rev-vdW-DF2 run on Zr3B4 in Immm, No. 71, neutral hydrogen in an interstitial position, B-rich limit, 35-atom supercell (remark: doubtful: it includes the strain energy of another functional's geometry) finished: defect formation energy = -0.71 eV
r2SCAN+D3(BJ) run on InGaSSe in Cm, No. 8, free-standing 2D crystal, 2 ML (remark: doubtful) finished: E_vac − E_VBM = 5.70 eV
GGA-PBEsol run on ferric arsenate (FeAsO4) in P-1, No. 2, neutral lithium in an interstitial position, 36 atoms per supercell (remark: doubtful) finished: net μ_spin per cell = 0.086 Bohr magnetons, largest local magnetic moment (spin contribution) = 3.710 Bohr magnetons
HISS run on TlTaF6 in Fm-3m, No. 225 finished: computed energy gap = 7.11 eV
GGA-PBEsol run on RbKSb2S4 in C2, No. 5, tin incorporated on the antimony sublattice (site 2 of 2), 1-in-8 replacement finished: substitution energy = 0.27 eV
BLYP run on YCd2BiO6 in R3, No. 146, neutral vacant cadmium site (site 1 of 2), 40 atoms per supercell finished: net μ_spin per cell = 2 Bohr magnetons, largest local magnetic moment (spin contribution) = 0.172 Bohr magnetons
GGA-PBEsol run on LaAg3Zn2 in P63/mmc, (10-10) surface, 3.9 Å film finished: γ_surf = 1.07 J/m^2
HSE06 run on HfNbIn in I4mm, No. 107 finished: density of states N(E) averaged over approximately EF ± 0.4 eV = 0.720 states/eV per atom
r²SCAN run on Ba4Pd4Li3AgZn4 in R3m, No. 160 finished: ΔEf = -0.42 eV per atom
GGA-PBEsol run on CrPdP, thin (10-10)-oriented layer, ~11 Å thick finished: density of states N(E) averaged over approximately EF ± 0.2 eV = 0.439 states/eV per atom, spin polarisation in the vicinity of the Fermi level = 52.84 %, largest local magnetic moment (spin contribution) = 3.171 Bohr magnetons
SCAN+rVV10 run on PtNiAl3 in P3m1, No. 156, neutral vacant aluminum site (site 6 of 9), relative to the pure elements, supercell of 45 atoms (remark: doubtful: it includes the strain energy of another functional's geometry) finished: defect formation energy = 3.24 eV
r2SCAN+SOC run on Ti2HfNb2C5 in R3m, neutral Nb-on-Ti antisite (site 2 of 2), 40-atom cell, from the pure elements finished: defect formation energy = 0.51 eV
r²SCAN run on MgHgPb2S2Se2 in P2/m, No. 10 finished: Hill-averaged shear modulus GH = 22.64 GPa, modulus of elasticity (Hill average) = 59.58 GPa, maximum phonon frequency at Γ (simulation cell) = 212.5 cm-1, ν_VRH = 0.316, longitudinal wave velocity of the polycrystalline aggregate = 3.404 km/s, polycrystalline transverse sound velocity = 1.766 km/s
HSE06 run on Sr8MgIn2 in Immm, No. 71 (remark: doubtful: it includes the strain energy of another functional's geometry) finished: ΔEf = -0.15 eV per atom
HSE06 run on CoAl2TeO8 in Cmmm, No. 65, neutral cobalt antisite on the aluminum site, 24 atoms per supercell finished: computed max. energy gap near EF = 1.698 eV, computed ε(lowest unoccupied) − ε(highest occupied) = 1.698 eV, net μ_spin per cell = 4 Bohr magnetons, largest local magnetic moment (spin contribution) = 1.807 Bohr magnetons
HSE12s run on Ca2Au2PSb in P3m1, No. 156, (11-20) surface plane, 8.9 Å thick finished: computed energy gap = 1.17 eV
r2SCAN+SOC run on VHf2TaC4 in R-3m, No. 166, neutral vacant vanadium site, 32 atoms per supercell finished: density of states N(E) averaged over approximately EF ± 0.4 eV = 0.282 states/eV per atom
GGA-PBEsol run on RhTeBr, sulfur incorporated on the bromine sublattice in a sheet, 1-in-12 replacement finished: net μ_spin per cell = 1 Bohr magnetons, largest local magnetic moment (spin contribution) = 0.242 Bohr magnetons
r2SCAN+D3(BJ) run on BaSnNb2O8 in P-1, No. 2, neutral vacant oxygen site (site 2 of 3), relative to the pure elements, supercell of 36 atoms (remark: doubtful: it includes the strain energy of another functional's geometry) finished: defect formation energy = 5.84 eV
GGA-PBEsol run on AcLaTl2TeSe3 in Pm, No. 6 finished: ΔEf = -1.30 eV per atom
r2SCAN+rVV10 run on MgLaPdAg in R3m, No. 160 finished: density of states N(E) averaged over approximately EF ± 0.2 eV = 0.527 states/eV per atom, average band velocity magnitude at EF = 5.426 10⁵ m/s
r2SCAN+SOC run on YZr2Zn in P4mm, No. 99, (1 1 0) surface plane, 9.3 Å thick finished: density of states N(E) averaged over approximately EF ± 0.2 eV = 1.263 states/eV per atom
mBEEF run on Au3In2Bi2 in C2/m, No. 12, (1 1 0) surface plane, 4.1 Å thick (remark: doubtful: the cells may differ in a second way, such as a distortion that only some of them made, so their differences needn't come from the stated change) finished: work function Φ = 4.49 eV
GGA-PBEsol run on Zn4CuNiSe8 in F-43m, No. 216 finished: mean atomic volume = 19.9 Å³/atom
HSE06 run on Hf4TiCN4 in I4/m, No. 87, neutral carbon antisite on the nitrogen site, relative to the pure elements, supercell of 30 atoms (remark: doubtful: it includes the strain energy of another functional's geometry) finished: defect formation energy = 1.10 eV
LDA run on CaAgCu4 in F-43m, Na substituting for Ca, 1 in 4 (remark: doubtful: it includes the strain energy of another functional's geometry) finished: substitution energy = 1.24 eV
LDA run on In2Ga3AsSb4 in R3m, No. 160 (remark: doubtful: it includes the strain energy of another functional's geometry) finished: ΔEf = -0.13 eV per atom
BEEF-vdW run on Ca2Cu2PAs in P-6m2, No. 187, (11-20) surface plane, 4.1 Å thick finished: E_vac − E_VBM = 4.13 eV
GGA-PBEsol run on CaAg2GeSi in I4mm, No. 107, neutral vacant silicon site, relative to the pure elements, supercell of 25 atoms finished: defect formation energy = 1.31 eV
BEEF-vdW run on Mn6Co5Ni in Immm, No. 71 (remark: doubtful: it includes the strain energy of another functional's geometry) finished: ΔEf = -0.06 eV per atom
r²SCAN run on Y3Sc4InN8 in P-4m2, No. 115, neutral vacant scandium site (site 1 of 3), 32 atoms per supercell finished: average outward movement of the atoms coordinating the defect site = 0.205 Å, displacement d_max of the most displaced host atom = 0.228 Å
PET-OMat-S (machine-learned potential) run on Fe2AlB2 in P4/mbm, (100) surface, 8.3 Å film finished: γ_surf = 2.27 J/m^2